Computed values

The etch step H2O2(g) → H2O (near the surface, with no covalent bond to it) + O (on its neighbour Ge and a further Si), with the surface's Ge-Si parted (the first reaction of H2O2 near the Si-Ge back bond of (*Ge)(*Si)(*SiH)SiH; Ge in place of one of the site's Si neighbours) on Si(100)-(2×1):H with one H on each dimer atom (A = 1.18 nm² per surface cell) was studied in HSE06-D3(BJ)//r2SCAN+rVV10 (remark: not checked against measurements), where its binding energy of the reactant on the surface before reaction (negative if bound) equals -0.25 eV and its reaction energy ΔEr from the isolated reactants to the product equals -4.02 eV.